Simulation summary

Crystal	Symmetry	System	Functional	Remark	Calculated bandgap energy [eV]	experiment
RbCl2F	P4/mmm, #123	-	rSCAN	-	2.99	-
CsCl-type InPd	-	-	GGA-PBEsol	-	0.00	band gap 0 eV (B2, a metal, no gap)
Sc5SnTe5	C2/m	(100) surface, 12.2 Å film	HSE12s	-	0.00	-
TiZrSSe3	P1, #1	-	HSE06+D3(BJ)	doubtful	0.22	-
TaNbIn	I4mm	(100) surface, 5.2 Å film	r²SCAN	-	0.00	-
Ag6AsPO6	R3, #146	-	r²SCAN+D4	-	1.71	-
HfGeO4	P4/nbm, #125	-	r²SCAN	-	4.63	-
ScNi2B2C	-	(100) film, about 8 Å thick (on the ordered crystal's own axes), with Pd for the outermost Ni	HSE	-	0.00	-
InKAs	P-1, #2	-	BEEF-vdW	-	0.36	-
SnHg2Rb2I4(101)	I4/mmm, #139	slab thickness = 18.8 Å	HSE	-	0.72	-
AlInPt4Y2	-	(10-10) slab, thickness ≈ 8 Å, Ag substituted for the outermost Pt	GGA-PBEsol	-	0.00	-
NiPd2Te2(010)	Ibam, #72	slab thickness = 11.3 Å	r²SCAN+rVV10	-	0.00	-